betaII-lithium iron silicate, Cr substitutional on Fe, on 1 of 4 sublattice sites / r2SCAN+rVV10 / substitution energy -0.43 eV
ilmenite-type zinc metasilicate, Ge substitutional on Si, 25% Ge doping / HLE17 / theoretical widest gap near the Fermi level 4.447 eV / theoretical gap between filled and empty levels 4.447 eV
Ti2CuTe4 in I41/amd, tetragonal / r²SCAN / density of states within about 0.4 eV of the Fermi level 0.493 states/eV per atom / spin polarisation near the Fermi level 69.98 % / largest spin moment on one atom 0.613 μB
RhLiK2H6 in Fm-3m, cubic / GGA-PBEsol / bulk modulus 34 GPa
MgRuGa in I4mm / HSE (remark: doubtful: it includes the strain energy of another functional's geometry) / energy of formation -0.34 eV per atom
(11-20) ZrCrCN surface in R3m, rhombohedral, film 4.7 angstroms in thickness / r²SCAN (remark: not the ground state; doubtful) / work function 3.41 eV
(010) AgBaSbSe3 surface in P21/m, monoclinic, film 4.2 angstroms in thickness / HISS+SOC / ionization potential 5.17 eV
L12 titanium trialuminide in Pm-3m, cubic, Ir substitutional on Al, on 1 of 24 sublattice sites / r²SCAN / substitution energy -2.27 eV
(010) AgPd3Te surface in P21/m, monoclinic, film 9.4 angstroms in thickness / HSE / density of states within about 0.2 eV of the Fermi level 0.299 states/eV per atom
Ag3Cs3AsP in R3m, rhombohedral / GGA-PBEsol (remark: doubtful) / mean electron mass 0.43 electron masses
RhRu3 in P-6m2, hexagonal, Co substitutional on Rh (site 2 of 2), 11.1% Co doping / GGA-PBEsol / density of states within about 0.4 eV of the Fermi level 0.934 states/eV per atom / spin polarisation near the Fermi level 0.49 % / largest spin moment on one atom 0.884 μB
HZO in I41/amd, tetragonal, neutral missing Zr atom, 24 atoms per supercell / DD-PBE0 / theoretical widest gap near the Fermi level 3.275 eV / theoretical gap between filled and empty levels 0.000 eV / net spin moment of the cell 4 μB / largest spin moment on one atom 0.457 μB